DFT results

Calculations on S on Si's site next to S on Si's site in diamond cubic Si (Fd-3m) (net spin 1 μB at charge +1 and 0 μB at charge 0) with HISS (remark: depends on the cell's size; such values missed their lab check) yield a full width at half maximum of the emission band at 0 K for electron capture at charge +1 of 0.04 eV and a full width at half maximum of the emission band at 0 K for hole capture at charge 0 of 0.04 eV.
Calculations on a Rh dopant on a Sn site (RhSn) in rutile tin dioxide (P4<sub>2</sub>/mnm) (total magnetic moment 1 μB for q = 0 and 0 μB for q = -1) with HISS (remark: such values missed their lab check) yield a full width at half maximum of the emission band at 0 K for electron capture at charge 0 of 0.55 eV and a full width at half maximum of the emission band at 0 K for hole capture at charge -1 of 0.53 eV.
With HISS, we obtain for Rh on Hf's site in HfZrO4 (Pc) (net spin 0 μB at charge -3 and 1 μB at charge -4, in a metastable form at charge -3) (remark: it has rearranged away from the named sites; a lower electronic state was found; one charge is never the lowest (negative U); the host also self-traps holes; such values missed their lab check) a full width at half maximum of the emission band at 0 K for hole capture at charge -4 of 0.50 eV.
With DD-r²SCAN, we obtain for a Pt dopant on a Ti site (PtTi) in antiferrodistortive strontium titanate (total magnetic moment 1 μB for q = +1 and 0 μB for q = 0) (remark: depends on the cell's size; may include a distortion of the host itself; such values missed their lab check) a full width at half maximum of the emission band at 0 K for electron capture at charge +1 of 0.55 eV.
Calculations on a native N interstitial (N<sub>i</sub>) in c-boron nitride (total magnetic moment 1 μB for q = 0 and 0 μB for q = -1) with HISS (remark: such values missed their lab check) yield a full width at half maximum of the emission band at 0 K for electron capture at charge 0 of 0.73 eV and a full width at half maximum of the emission band at 0 K for hole capture at charge -1 of 0.57 eV.
With r2SCAN, we obtain for a H–Ge defect pair (H<sub>i</sub>–Ge<sub>Si</sub>) in 4H-silicon carbide (P6<sub>3</sub>mc) (Si(k) site, total magnetization 1 μ_B (q = 0) and 0 μ_B (q = -1)) (remark: one charge is never the lowest (negative U); the pair isn't bound at some charges; such values missed their lab check) a full width at half maximum of the emission band at 0 K for electron capture at charge 0 of 0.48 eV.
With r2SCAN, we obtain for an oxygen divacancy (VO–VO) in baddeleyite-type hafnium oxide (on O bonded to 3 Hf at 2.08 Å on average and O bonded to 3 Hf at 2.08 Å on average, magnetization 1 μB per cell at charge +3 and 0 μB per cell at charge +2) (remark: the pair isn't bound at some charges; such values missed their lab check) a full width at half maximum of the emission band at 0 K for electron capture at charge +3 of 0.45 eV.
Calculations on a Pd dopant on a Mg site (PdMg) in MgO (magnesium oxide) (total magnetic moment 1 μB for q = -1 and 0 μB for q = -2) with DD-r²SCAN (remark: such values missed their lab check) yield a full width at half maximum of the emission band at 0 K for hole capture at charge -2 of 0.63 eV.
Calculations on a vanadium dopant on an Al site in AlN (aluminum nitride) (total magnetic moment 1 μB for q = +1 and 2 μB for q = 0) with r2SCAN (remark: such values missed their lab check) yield a full width at half maximum of the emission band at 0 K for electron capture at charge +1 of 0.62 eV and a full width at half maximum of the emission band at 0 K for hole capture at charge 0 of 0.60 eV.
Calculations on In on Ge's site next to N on Ge's site in diamond-cubic Ge (Fd-3m) (net spin 0 μB at charge 0 and 1 μB at charge -1) with HISS (remark: depends on the cell's size; such values missed their lab check) yield a full width at half maximum of the emission band at 0 K for electron capture at charge 0 of 0.05 eV and a full width at half maximum of the emission band at 0 K for hole capture at charge -1 of 0.06 eV.
With r2SCAN, we obtain for a F–C defect pair (FO–CO) in quartz (silica) (P3<sub>2</sub>21) (total magnetic moment 1 μB for q = 0 and 0 μB for q = -1) (remark: such values missed their lab check) a full width at half maximum of the emission band at 0 K for electron capture at charge 0 of 0.68 eV and a full width at half maximum of the emission band at 0 K for hole capture at charge -1 of 0.68 eV.
With HISS, we obtain for a H–O defect pair (H<sub>i</sub>–O<sub>N</sub>) in GaN (gallium nitride) (total magnetic moment 1 μB for q = +1 and 0 μB for q = 0, metastable configuration at q = +1) (remark: one charge is never the lowest (negative U); the pair isn't bound at some charges; such values missed their lab check) a full width at half maximum of the emission band at 0 K for electron capture at charge +1 of 0.62 eV.
Calculations on S on O's site next to a vacancy of O in β-Ga2O3 (C2/m) (on the O site with 3 Ga neighbours at a mean 1.91 Å and the O site with 4 Ga neighbours at a mean 2.01 Å, net spin 0 μB at charge +2 and 1 μB at charge +1, in a metastable form at charge +1) with r2SCAN (remark: one charge is never the lowest (negative U); one charge would lose its carrier to a band; the host also self-traps holes; such values missed their lab check) yield a full width at half maximum of the emission band at 0 K for hole capture at charge +1 of 0.51 eV.
With DD-r²SCAN, we obtain for an O–O defect pair (O<sub>i</sub>–O<sub>i</sub>) in β-silicon nitride (total magnetic moment 0 μB for q = 0 and 1 μB for q = -1, metastable configuration at q = -1) (remark: a lower electronic state was found; such values missed their lab check) a full width at half maximum of the emission band at 0 K for electron capture at charge 0 of 0.58 eV and a full width at half maximum of the emission band at 0 K for hole capture at charge -1 of 0.59 eV.
Calculations on a vacant Ga site (VGa) in GaP (gallium phosphide) (total magnetic moment 3 μB for q = 0 and 2 μB for q = -1) with HISS (remark: the spin is unsure; such values missed their lab check) yield a full width at half maximum of the emission band at 0 K for hole capture at charge -1 of 0.15 eV.
Calculations on a H–C defect pair (H<sub>i</sub>–C<sub>O</sub>) in alpha-alumina (total magnetic moment 1 μB for q = 0 and 0 μB for q = -1) with HISS (remark: such values missed their lab check) yield a full width at half maximum of the emission band at 0 K for electron capture at charge 0 of 0.81 eV and a full width at half maximum of the emission band at 0 K for hole capture at charge -1 of 0.73 eV.
Calculations on a vacancy–Si defect pair (VAs–SiAs) in GaAs (gallium arsenide) (total magnetic moment 0 μB for q = 0 and 1 μB for q = -1) with HSE06 (remark: one charge is never the lowest (negative U); such values missed their lab check) yield a full width at half maximum of the emission band at 0 K for hole capture at charge -1 of 0.13 eV.
With HISS, we obtain for a Sn dopant on a La site (SnLa) in hexagonal lanthanum oxide (P-3m1) (total magnetic moment 1 μB for q = 0 and 0 μB for q = -1) (remark: one charge is never the lowest (negative U); such values missed their lab check) a full width at half maximum of the emission band at 0 K for electron capture at charge 0 of 0.55 eV.
With DD-r²SCAN, we obtain for a Co dopant on a Si site (CoSi) in Si<sub>2</sub>N<sub>2</sub>O (disilicon dinitride oxide) (Cmc2<sub>1</sub>) (total magnetic moment 5 μB for q = 0 and 4 μB for q = -1) (remark: such values missed their lab check) a full width at half maximum of the emission band at 0 K for electron capture at charge 0 of 0.58 eV and a full width at half maximum of the emission band at 0 K for hole capture at charge -1 of 0.57 eV.
Calculations on a N dopant on an O site (NO) in m-zirconia (O site with Zr coordination number 3 and average bond distance 2.09 Å, supercell moment 0 μB for charge +3, 1 μB for charge +2, metastable atomic arrangement for charge +3) with DD-r²SCAN (remark: one charge is never the lowest (negative U); a lower electronic state was found; such values missed their lab check) yield a full width at half maximum of the emission band at 0 K for electron capture at charge +3 of 0.64 eV.
Calculations on a C dopant on an O site (CO) in bixbyite indium oxide (Ia-3) (total magnetic moment 0 μB for q = +6 and 1 μB for q = +5) with HSE06 (remark: it has rearranged away from the named sites; one charge is never the lowest (negative U); an unsure charge correction; the host also self-traps holes; such values missed their lab check) yield a full width at half maximum of the emission band at 0 K for hole capture at charge +5 of 0.40 eV.
With r2SCAN, we obtain for an Au dopant on a Ti site (AuTi) in rutile (titanium dioxide) (total magnetic moment 0 μB for q = -1 and 1 μB for q = -2) (remark: depends on the cell's size; the host also self-traps holes; a lower state was found; such values missed their lab check) a full width at half maximum of the emission band at 0 K for hole capture at charge -2 of 0.55 eV.
Calculations on a Bi dopant on an Y site (BiY) in C-type yttrium oxide (Y site with O coordination number 6 and average bond distance 2.28 Å, supercell moment 1 μB for charge -1, 0 μB for charge -2, metastable atomic arrangement for charge -1) with DD-r²SCAN (remark: one charge is never the lowest (negative U); the host also self-traps holes; such values missed their lab check) yield a full width at half maximum of the emission band at 0 K for hole capture at charge -2 of 0.45 eV.
Calculations on a H–Si defect pair (H<sub>i</sub>–Si<sub>C</sub>) in C (carbon) (Fd-3m) (total magnetic moment 1 μB for q = 0 and 0 μB for q = -1, metastable configuration at q = -1) with DD-r²SCAN (remark: the pair isn't bound at some charges; such values missed their lab check) yield a full width at half maximum of the emission band at 0 K for electron capture at charge 0 of 0.31 eV and a full width at half maximum of the emission band at 0 K for hole capture at charge -1 of 0.29 eV.